HSE06 + spin-orbit coupling predicts that Nb$_{2}$Rh$_{2}$InSb (I$\bar{4}$2d, no. 122) has an undoped thermopower at 600 K with ∇T along a of 40 uV/K, an undoped thermopower at 900 K with ∇T along a of 56 uV/K, a Seebeck tensor component S$_{cc}$ at 600 K without doping of -517 uV/K and a Seebeck tensor component S$_{cc}$ at 900 K without doping of -379 uV/K.
r2SCAN + spin-orbit coupling predicts that Ho$_{2}$Mo$_{2}$C$_{3}$ (C2/m, no. 12) (remark: The undoped crystal's own electrons and holes change the coefficient by 10 μV/K or more up to 10²¹ per cm³ at 300 K, up to 10²¹ at 600 K and up to 10²¹ at 900 K, and the second set's often at heavier doping and lower temperature too. Those values, of which some even have their sign reversed, hang on the overlap, and on giving electrons and holes the same relaxation time. r2SCAN can close a real gap) has a zero-doping Seebeck coefficient at 300 K in the third most conductive principal direction of -25 uV/K, a zero-doping Seebeck coefficient at 600 K in the third most conductive principal direction of -36 uV/K and a zero-doping Seebeck coefficient at 900 K in the third most conductive principal direction of -39 uV/K.
r2SCAN + spin-orbit coupling gives PaOBr3 (C2/m) a thermoelectric power of the undoped crystal along its lowest-resistivity direction at 900 K of 730 uV/K, a Seebeck coefficient S of the undoped material at 900 K along the axis of second-highest conductivity of 1064 uV/K and a zero-doping Seebeck coefficient at 900 K in the third most conductive principal direction of 1151 uV/K.
r2SCAN + spin-orbit coupling predicts that paraelectric SbSI (Pnma, no. 62) has an undoped thermopower at 900 K with ∇T along a of 158 uV/K, a S$_{b}$ (undoped, 900 K) of -599 uV/K and a Seebeck tensor component S$_{cc}$ at 900 K without doping of -325 uV/K.
r2SCAN + spin-orbit coupling gives Ba$_{3}$In$_{2}$O$_{5}$Se (P4/mmm, no. 123) (remark: The undoped crystal's own electrons and holes change the coefficient by 10 μV/K or more up to 10¹⁹ per cm³ at 900 K, and the second set's often at heavier doping and lower temperature too. Those values hang on the gap, and on giving electrons and holes the same relaxation time. r2SCAN usually makes a gap too narrow. HSE06 gives these bands a gap of 1.31 eV) an undoped thermopower at 600 K with ∇T along a of -410 uV/K, an undoped thermopower at 900 K with ∇T along a of -292 uV/K, a Seebeck tensor component S$_{cc}$ at 600 K without doping of -746 uV/K and a Seebeck tensor component S$_{cc}$ at 900 K without doping of -525 uV/K.
HSE06 + spin-orbit coupling predicts that NaZnP (P4/nmm, no. 129) has an undoped thermopower at 900 K with ∇T along a of -209 uV/K.
r2SCAN + spin-orbit coupling predicts that RbAuBr$_{3}$ (C2/m, no. 12) (remark: The undoped crystal's own electrons and holes change the coefficient by 10 μV/K or more up to 10¹⁹ per cm³ at 600 K and up to 10²⁰ at 900 K, and the second set's often at heavier doping and lower temperature too. Those values, of which some even have their sign reversed, hang on the gap, and on giving electrons and holes the same relaxation time. r2SCAN usually makes a gap too narrow. HSE06 gives these bands a gap of 0.76 eV) has a thermoelectric power of the undoped crystal along its lowest-resistivity direction at 300 K of -494 uV/K, a thermoelectric power of the undoped crystal along its lowest-resistivity direction at 600 K of -224 uV/K, a thermoelectric power of the undoped crystal along its lowest-resistivity direction at 900 K of -146 uV/K, a Seebeck coefficient S of the undoped material at 300 K along the axis of second-highest conductivity of 145 uV/K, a Seebeck coefficient S of the undoped material at 600 K along the axis of second-highest conductivity of 42 uV/K and a Seebeck coefficient S of the undoped material at 900 K along the axis of second-highest conductivity of 6 uV/K.
r2SCAN + spin-orbit coupling gives AuO (C2/c, no. 15) (remark: The undoped crystal's own electrons and holes change the coefficient by 10 μV/K or more up to 10²⁰ per cm³ at 300 K, up to 10²¹ at 600 K and up to 10²¹ at 900 K, and the second set's often at heavier doping and lower temperature too. Those values, of which some even have their sign reversed, hang on the overlap, and on giving electrons and holes the same relaxation time. r2SCAN can close a real gap. HSE06 gives these bands a gap of 0.08 eV) a thermoelectric power of the undoped crystal along its lowest-resistivity direction at 300 K of 3 uV/K, a thermoelectric power of the undoped crystal along its lowest-resistivity direction at 600 K of 10 uV/K, a thermoelectric power of the undoped crystal along its lowest-resistivity direction at 900 K of 16 uV/K, a Seebeck coefficient S of the undoped material at 300 K along the axis of second-highest conductivity of -19 uV/K, a Seebeck coefficient S of the undoped material at 600 K along the axis of second-highest conductivity of -42 uV/K and a Seebeck coefficient S of the undoped material at 900 K along the axis of second-highest conductivity of -67 uV/K.